Simulation summary

* parallel GaS bilayer in AbbA AbbA stacking, under a vertical pressure of 2 GPa, sites lettered from the bottom, anions in capitals: HSE06-D3(BJ) on r²SCAN+rVV10 geometries (remark: not checked against measurements; sensitive to the layer spacing, which this method didn't relax) energy/enthalpy difference from AbbA BccB stacking 170.64 meV per unit cell